DFT results

1. Ti₆GaC (space group R3̄, #148): r2SCAN meta-GGA volume 16 Å^3/atom